Simulation summary

SrMgAmRuO₆ (Pc, monoclinic)
functional: HSE06 hybrid DFT
calculated energy gap: 1.58 eV

Ca₃DySb₃ (Cc, monoclinic)
functional: r2SCAN+rVV10
remark: 4f levels left out
calculated energy gap: 0.73 eV

Li₄PdGeO₆ (C2, monoclinic)
functional: r2SCAN meta-GGA
calculated energy gap: 2.37 eV

Nd2Hf2O5S2 (I4/mmm)
functional: HSE06 hybrid DFT
remark: 4f levels left out
calculated energy gap: 3.35 eV

C₁₅H₁₄N₂O₅W (P2₁, monoclinic)
functional: r2SCAN+rVV10
calculated energy gap: 2.69 eV

CsBePuSe₃ (P2₁/m, monoclinic)
functional: HSE06 hybrid DFT
calculated energy gap: 2.15 eV

MgCrRh₂ (Fm-3m, cubic)
functional: r2SCAN meta-GGA
calculated energy gap: 0.00 eV

Ti₆RhZn₅ (Immm, orthorhombic)
functional: r2SCAN meta-GGA
calculated energy gap: 0.00 eV

MgSb2F8 (C2/m)
functional: HSE06 hybrid DFT
calculated energy gap: 5.34 eV

huntite-type lanthanum scandium borate
functional: r2SCAN meta-GGA
calculated energy gap: 4.50 eV

FeAs₂O₇ (C2, monoclinic)
functional: HSE06 hybrid DFT
calculated energy gap: 0.16 eV

C₁₄S₄F₈ (P2₁/c, monoclinic)
functional: r2SCAN+rVV10
calculated energy gap: 2.43 eV

CsKAuH₃ (P6₃/mmc, hexagonal)
functional: HSE06 hybrid DFT
calculated energy gap: 3.20 eV

BaCuIn2Ge (I4mm)
functional: r2SCAN meta-GGA
calculated energy gap: 0.00 eV

NiFe₂Ti₃(PO₄)₆ (P1, triclinic)
functional: HSE06 hybrid DFT
calculated energy gap: 2.41 eV

K₂BaCd₂Te₄ (C2/m, monoclinic)
functional: HSE06 hybrid DFT
calculated energy gap: 1.94 eV